## In3Ga2Sb5 (C2), (100) surface, 20.1 Å film
PBEsol results
electron affinity (EA): 4.09 eV